DFT results

A (100)-oriented slab of ScNiSn (≈10-Å-thick layer) was studied in BEEF-vdW, where its E_vac − EF equals 4.43 eV.
A neutral P-on-As antisite (site 3 of 3) in TaNb5As3P3 [Imm2] (48-atom cell) was studied in r2SCAN+SOC, where its electronic density of states near the Fermi level (within about 0.4 eV) equals 0.236 states/eV per atom.